Simulation summary

When Rb4ZrTiAs4 [I222] is calculated with PBEsol, the incompressibility is 22 GPa. When BaLi2GeO4 [I-42m] is calculated with rigid-ion Morse (force field) (remark: without LO-TO splitting), the highest phonon wavenumber at q = 0 (without LO–TO splitting) is 817 cm-1. When D03 Fe3Ge is calculated with PBEsol, the Debye temperature Θ_D from the average sound velocity is 454.3 K. We ran rVV10 on C2N2S3 [Pnma] (keeping the C2N2Se3 lattice) and found that its electron effective mass m* is 0.87 m_e. We ran RPA@r²SCAN on SnAuPd2 [P4/mmm] (remark: doubtful: it includes the strain energy of another functional's geometry) and found that its formation energy per atom is -0.41 eV atom⁻¹. When BiInSe2 [R-3m] is calculated with PBEsol, the average volume per atom is 27.4 Å³ per atom. When In3Al2N2P3 [R3m] is calculated with r2SCAN, the unit-cell edge length a is 3.790 Å, the c-axis lattice parameter is 46.46 Å, the density is 4.476 g cm⁻³, the mean nearest-neighbour distance is 2.215 Å, the shortest In nearest-neighbour distance is 2.158 Å and the longest In–X distance (X = first-shell neighbor) is 2.559 Å. When Li4OBr2 [I4/mmm] is calculated with LDA (remark: doubtful), the reciprocal of the direction-averaged inverse hole effective mass is 2.158 m_e. We ran PET-MAD-S 1.6+D3(BJ) (machine-learned potential) on AgYF4 [P4/mmm] and found that its lowest q = 0 optical phonon frequency ν_opt (minus sign if imaginary) is 100.8 cm-1. When C6H9FO4 [P212121] (pressurized to 6 GPa) is calculated with r²SCAN+D3(BJ), the lowest q = 0 optical phonon frequency ν_opt (minus sign if imaginary) is 55.43 cm-1. When L12 AlPt3 ((111) biaxial strain, ε = +1%) is calculated with HSEsol, the computed bandgap is 0.00 eV. When Cd2BeSSe2 [Imm2] is calculated with PBEsol (remark: doubtful), the ε(0) is 10.6. We ran HSE03+SOC on Pt2GeSi2 [P63/mmc] and found that its electronic density of states near the Fermi level (within about 0.2 eV) is 0.257 states/eV per atom. When LuTlTe2 [P63/mmc] (keeping the CsLuTe2 lattice) is calculated with r2SCAN, the G_VRH is 11.84 GPa, the Hill-averaged Young's modulus is 29.06 GPa, the stiffness matrix element C11 is 44.36 GPa, the stiffness matrix element C12 is 9.92 GPa and the stiffness matrix element C13 is 4.38 GPa. When Al4In2AsPSb4 [Cm] is calculated with r²SCAN0, the computed minimum direct band gap is 1.161 eV. We ran MACE-MPA-0 (machine-learned potential) on Ni2CuMg5O8 [P4/mmm] (remark: without LO-TO splitting) and found that its highest phonon wavenumber at q = 0 (without LO–TO splitting) is 476 cm-1.